DFT results

When NaHBrI in Pm is calculated with GW (G₀W₀@HSE06), the calculated lowest direct band-gap energy E_dir is 6.157 eV. When Sc2TeSeH2 in P-6m2 is calculated with DFT-PBEsol, the calculated lowest direct band-gap energy E_dir is 0.599 eV. When BaInBO₃F₂ in P6₃/m is calculated with HSE03, the calculated lowest direct band-gap energy E_dir is 5.739 eV. When RbAuICl in R3m is calculated with DD-RSH-CAM, the calculated lowest direct band-gap energy E_dir is 6.707 eV.